We ran PBEsol, at 300 K with vibrations on MgSnSb2 in P-4m2 and found that its volume at 300 K with vibrations by PBEsol is 34.39 Å³ per atom.

When rock-salt PaAs is calculated with PBEsol, at 300 K with vibrations, the volume at 300 K with vibrations by PBEsol is 23.55 Å³ per atom.

When Tl2ThSnTe4 in C2/m is calculated with PBEsol, at 300 K with vibrations, the volume at 300 K with vibrations by PBEsol is 35.31 Å³ per atom.

We ran PBEsol, at 300 K with vibrations on Pa2Os3Al9 in Cmcm and found that its volume at 300 K with vibrations by PBEsol is 16.62 Å³ per atom.